As₂O₃ (arsenious oxide) [C2, no. 5], Sn dopant on an As site, sublattice concentration 1/12 by rVV10 -> net μ_spin per cell 1 μ_B, maximum atom-resolved spin moment 0.132 μ_B
Co1 Ga2 Ir1 [Fm-3m, no. 225], Fe dopant on an Ir site, sublattice concentration 1/8 by r²SCAN (remark: doubtful) -> net μ_spin per cell 5.697 μ_B
EuHCl (europium hydride chloride) [P4/nmm, no. 129], La dopant on a Eu site, sublattice concentration 1/8 by GGA-PBEsol (remark: doubtful) -> net μ_spin per cell 49.11 μ_B, maximum atom-resolved spin moment 6.635 μ_B
SiO₂ (silicon(IV) oxide) [C2/m, no. 12], As dopant on a Si site (site 1 of 3), sublattice concentration 1/12 by r2SCAN+rVV10 -> net μ_spin per cell 1 μ_B, maximum atom-resolved spin moment 0.227 μ_B
Ba2SrHf2O7 [I4/mmm], neutral Hf vacancy, 24-atom cell by r²SCAN -> net μ_spin per cell 4 μ_B, maximum atom-resolved spin moment 0.880 μ_B
pyrite-type SiN₂, Bi dopant on a Si site, sublattice concentration 1/16 by DFT-LDA (remark: doubtful: the moment doesn't fit the electron count, so bands are partly filled on this k-mesh) -> net μ_spin per cell 0.804 μ_B, maximum atom-resolved spin moment 0.116 μ_B
HfGeO4 [I41/amd], Ga substituting for Ge, 1 in 8 by WC -> net μ_spin per cell 0.973 μ_B, maximum atom-resolved spin moment 0.121 μ_B
BaSr2S3 [P-3m1], neutral Ba vacancy, 24-atom cell by r²SCAN (remark: doubtful: the moment doesn't fit the electron count, so bands are partly filled on this k-mesh) -> net μ_spin per cell 1.672 μ_B, maximum atom-resolved spin moment 0.199 μ_B
Ir1 Rh2 Ti3 [P4/mmm, no. 123], vanadium dopant on a Ti site (next to 8 Rh and 4 Ti), sublattice concentration 1/12 by HISS (remark: doubtful) -> net μ_spin per cell 4.119 μ_B
ordered ZnS₀.₇₅Te₀.₂₅ [Amm2, no. 38], Sb dopant on a Te site, sublattice concentration 1/4 by vdW-DF2 (remark: doubtful) -> net μ_spin per cell 0.259 μ_B, maximum atom-resolved spin moment 0.101 μ_B
Ba3 Ni1 O4 [R-3c, no. 167], N dopant on an O site (next to 6 Ba), sublattice concentration 1/16 by r²SCAN -> net μ_spin per cell 9 μ_B, maximum atom-resolved spin moment 1.409 μ_B
ordered ZnS₀.₅Se₀.₅ [Pmc2₁, no. 26], neutral Zn vacancy (site 1 of 4), 32-site supercell by HSE (remark: doubtful) -> net μ_spin per cell 2 μ_B
As4 K7 Ta1 [Pmn2₁, no. 31], neutral K vacancy (9-fold site), 24-site supercell by HSE12 -> net μ_spin per cell 1 μ_B, maximum atom-resolved spin moment 0.228 μ_B
ZnBF5 [C2/c], Bi substituting for Zn, 1 in 4 by TM -> net μ_spin per cell 1.002 μ_B, maximum atom-resolved spin moment 0.513 μ_B
WO3 [Pm-3m], Ir substituting for W, 1 in 8 by PBEsol+SOC (remark: doubtful: the moment doesn't fit the electron count, so bands are partly filled on this k-mesh) -> net μ_spin per cell 1.859 μ_B, maximum atom-resolved spin moment 0.697 μ_B, maximum absolute local orbital moment 0.200 μ_B
Sc2VAlO6 [R3], Si substituting for Al, 1 in 4 by r2SCAN+rVV10 -> net μ_spin per cell 9 μ_B, maximum atom-resolved spin moment 1.752 μ_B
La2Sn2O7 [Fd-3m], Nb substituting for Sn, 1 in 8 by vdW-DF2 (remark: doubtful: the moment doesn't fit the electron count, so bands are partly filled on this k-mesh) -> net μ_spin per cell 0.888 μ_B, maximum atom-resolved spin moment 0.609 μ_B
Si2 Sn1 [P2/m, no. 10], As dopant on a Si site (site 2 of 4), sublattice concentration 1/16 by r²SCAN (remark: doubtful) -> net μ_spin per cell 0.259 μ_B, maximum atom-resolved spin moment 0.053 μ_B
MgSO₄ (anhydrous magnesium sulfate) [Pmn2₁, no. 31], Ag dopant on a Mg site, sublattice concentration 1/4 by r²SCAN -> net μ_spin per cell 1 μ_B, maximum atom-resolved spin moment 0.506 μ_B
alpha-As2Te3 [C2/m], Mo substituting for Te (site 1 of 3), 1 in 18 by DFT-LDA (remark: doubtful) -> net μ_spin per cell 0.002 μ_B, maximum atom-resolved spin moment 0.001 μ_B
Ge3Si3N8 [P3], neutral N vacancy (site 6 of 8), 28-atom cell by r²SCAN -> net μ_spin per cell 0.999 μ_B, maximum atom-resolved spin moment 0.111 μ_B
α-silver gallate [R-3m, no. 166], vanadium dopant on an Ag site, sublattice concentration 1/7 by mBJ -> net μ_spin per cell 2 μ_B, maximum atom-resolved spin moment 1.925 μ_B
wolframite-type MgWO4 [P2/c], Ag substituting for W, 1 in 4 by r²SCAN -> net μ_spin per cell 1 μ_B, maximum atom-resolved spin moment 0.411 μ_B
Cd1 In1 P1 S1 [R3m, no. 160], Au dopant on a Cd site, sublattice concentration 1/7 by RS-DDH (remark: doubtful) -> net μ_spin per cell 1 μ_B